Computed values

## phosphorus at the symmetric [-111] tilt boundary Σ7 (321) of bcc molybdenum, substituting for Mo, 5.38 solute atoms per nm²
PBEsol + Landauer transport results
remark: the same calculation in r2SCAN missed its lab check on pure metals' clean boundaries; the solute changed the boundary's structure; may not be converged
segregation-induced change in GB specific resistance: 0.276 fΩ m²
resistance-area product: 1.01 fΩ m²
mean electron reflection probability: 55.6 %
Landauer conductance per unit area: 0.5476 ×10¹⁵ S/m²

## H-doped asymmetric (10 -6 -4 1)/(8 -6 -2 -9) grain boundary (70°) in hcp Ru, lowest arrangement found, 7.94 solute atoms per nm²
LAK + Landauer transport results
remark: the same calculation in r2SCAN missed its lab check on pure metals' clean boundaries; the solute changed the boundary's structure; a lower structure may exist
segregation-induced change in GB specific resistance: 0.093 fΩ m²
resistance-area product: 0.858 fΩ m²
⟨R⟩ for electrons impinging from the (10 -6 -4 1) grain: 54.8 %
⟨R⟩ for electrons impinging from the (8 -6 -2 -9) grain: 60.2 %
Landauer conductance per unit area: 0.6708 ×10¹⁵ S/m²

## interstitially O-doped asymmetric Σ75 52.2° (3 -4 0)/(2 -11 10) GB of CsCl-type NiAl, site ranked 17 of 141 from the most stable by a learned potential, 0.81 solute atoms per nm²
PBEsol + Landauer transport results
remark: the same calculation in r2SCAN missed its lab check on pure metals' clean boundaries; may depend on the cell's size; may not be converged
segregation-induced change in GB specific resistance: 0.042 fΩ m²
resistance-area product: 0.731 fΩ m²
⟨R⟩ for electrons impinging from the (3 -4 0) grain: 42.8 %
⟨R⟩ for electrons impinging from the (2 -11 10) grain: 43.3 %
Landauer conductance per unit area: 0.5889 ×10¹⁵ S/m²

## Mo at the Σ5 (310)[001] symmetric tilt grain boundary in fcc Ir, substituting for Ir, 1.07 solute atoms per nm²
PBEsol + Landauer transport results
remark: the same calculation in r2SCAN missed its lab check on pure metals' clean boundaries; may not be converged
segregation-induced change in GB specific resistance: 0.041 fΩ m²
resistance-area product: 0.825 fΩ m²
mean electron reflection probability: 62.9 %
Landauer conductance per unit area: 0.7626 ×10¹⁵ S/m²

## Mg substituting for Ru at the Σ5 (310)[001] symmetric tilt grain boundary in CsCl-type RuAl, 3.55 solute atoms per nm²
r2SCAN + Landauer transport results
remark: this method missed its lab check on pure metals' clean boundaries; may not be converged
segregation-induced change in GB specific resistance: -0.23 fΩ m²
resistance-area product: 2.16 fΩ m²
mean electron reflection probability: 73.9 %
Landauer conductance per unit area: 0.3419 ×10¹⁵ S/m²

## P substituting for Cu at the (112)[1-10] symmetric tilt grain boundary in θ-CuAl2, 1.21 solute atoms per nm²
r2SCAN + Landauer transport results
remark: this method missed its lab check on pure metals' clean boundaries; may include another fault beside the boundary; a lower structure may exist; may not be converged
segregation-induced change in GB specific resistance: 0.143 fΩ m²
resistance-area product: 0.730 fΩ m²
mean electron reflection probability: 42.1 %
Landauer conductance per unit area: 0.5760 ×10¹⁵ S/m²

## S at the Σ17 (410)[001] symmetric tilt grain boundary in fcc Cu, substituting for Cu, 1.26 solute atoms per nm²
PBEsol + Landauer transport results
remark: the same calculation in r2SCAN missed its lab check on pure metals' clean boundaries; may not be converged
segregation-induced change in GB specific resistance: 0.15 fΩ m²
resistance-area product: 0.278 fΩ m²
mean electron reflection probability: 24.0 %
Landauer conductance per unit area: 0.8650 ×10¹⁵ S/m²

## S substituting for Co at the Σ5 (310)[001] symmetric tilt grain boundary in fluorite CoSi2, 1.12 solute atoms per nm²
LAK + Landauer transport results
remark: the same calculation in r2SCAN missed its lab check on pure metals' clean boundaries; a lower structure may exist; a lower, rearranged form isn't counted; may not be converged
segregation-induced change in GB specific resistance: -0.17 fΩ m²
resistance-area product: 2.31 fΩ m²
mean electron reflection probability: 64.5 %
Landauer conductance per unit area: 0.2795 ×10¹⁵ S/m²

## fcc Rh Σ11 (113)[1-10] symmetric tilt GB with Co at the boundary, substituting for Rh, 1.19 solute atoms per nm²
LDA + Landauer transport results
remark: the same calculation in r2SCAN missed its lab check on pure metals' clean boundaries; what a magnetic solute adds depends strongly on the functional; may not be converged
segregation-induced change in GB specific resistance: 0.019 fΩ m²
resistance-area product: 0.220 fΩ m²
mean electron reflection probability: 34.0 %
Landauer conductance per unit area: 1.551 ×10¹⁵ S/m²

## MnP-type NiSi (110) twin boundary with Co in place of Ni, 1.47 solute atoms per nm²
LAK + Landauer transport results
remark: the same calculation in r2SCAN missed its lab check on pure metals' clean boundaries; the solute hardly binds there; the solute's site lies off the boundary plane; may not be converged
segregation-induced change in GB specific resistance: -0.020 fΩ m²
resistance-area product: 1.16 fΩ m²
mean electron reflection probability: 41.1 %
Landauer conductance per unit area: 0.3531 ×10¹⁵ S/m²